First-principles data

With DFT-r2SCAN, we obtain for Pt3SnBi2 [Cmcm] an unscreened free-electron (Drude) plasma energy of 4.90 eV, a lowest-energy plasmon of 13.59 eV, a plasmonic figure of merit −ε′/ε″ at 633 nm of 0.84, a percentage of solar radiation absorbed by an opaque slab of 28 %, a fraction of daylight transmitted by a 10-nm-thick film of 25 % and a hyperbolic window width of 0.00 eV.

With DFT-r2SCAN, we obtain for NbCo2Ir [P4/mmm] an unscreened free-electron (Drude) plasma energy of 4.59 eV, a lowest-energy plasmon of 15.10 eV, a percentage of solar radiation absorbed by an opaque slab of 37 %, a fraction of daylight transmitted by a 10-nm-thick film of 7 %, a hyperbolic window width of 0.00 eV and an interband ε_2 averaged over 800–2500 nm of 30.

With DFT-r2SCAN, we obtain for Mg6IrIn2 [Immm] an unscreened free-electron (Drude) plasma energy of 5.00 eV, a lowest principal unscreened plasma frequency of 4.57 eV, a lowest-energy plasmon of 11.76 eV, a plasmonic figure of merit −ε′/ε″ at 633 nm of 0.03, a percentage of solar radiation absorbed by an opaque slab of 35 % and a fraction of daylight transmitted by a 10-nm-thick film of 17 %.

With DFT-r2SCAN, we obtain for Mg2RuGa6 [P-3m1] an unscreened free-electron (Drude) plasma energy of 4.13 eV, a lowest principal unscreened plasma frequency of 3.92 eV, a lowest-energy plasmon of 14.72 eV, a plasmonic figure of merit −ε′/ε″ at 633 nm of 0.06, a percentage of solar radiation absorbed by an opaque slab of 37 % and a fraction of daylight transmitted by a 10-nm-thick film of 18 %.

With DFT-r2SCAN, we obtain for Mg3Rh4Ga [P4/mmm] an unscreened free-electron (Drude) plasma energy of 6.35 eV, a lowest-energy plasmon of 16.81 eV, a plasmonic figure of merit −ε′/ε″ at 633 nm of 0.22, a percentage of solar radiation absorbed by an opaque slab of 36 %, a fraction of daylight transmitted by a 10-nm-thick film of 32 % and a hyperbolic window width of 0.00 eV.

Calculations on ScNbC [Pmmn] with DFT-r2SCAN yield an unscreened free-electron (Drude) plasma energy of 3.26 eV, a lowest principal unscreened plasma frequency of 1.66 eV, a lowest-energy plasmon of 17.15 eV, a plasmonic figure of merit −ε′/ε″ at 633 nm of 0.13, a percentage of solar radiation absorbed by an opaque slab of 48 % and a fraction of daylight transmitted by a 10-nm-thick film of 36 %.

Calculations on Sr2MgAu3Sb4 [P-4m2] with r²SCAN+rVV10 yield an unscreened free-electron (Drude) plasma energy of 4.12 eV, a lowest principal unscreened plasma frequency of 0.88 eV, a lowest-energy plasmon of 12.18 eV, a percentage of solar radiation absorbed by an opaque slab of 51 %, a fraction of daylight transmitted by a 10-nm-thick film of 27 % and a hyperbolic window width of 0.78 eV.

With DFT-r2SCAN, we obtain for TiIr4Al3 [I4/mmm] an unscreened free-electron (Drude) plasma energy of 4.92 eV, a lowest principal unscreened plasma frequency of 2.96 eV, a lowest-energy plasmon of 21.27 eV, a percentage of solar radiation absorbed by an opaque slab of 48 %, a fraction of daylight transmitted by a 10-nm-thick film of 25 % and a hyperbolic window width of 0.40 eV.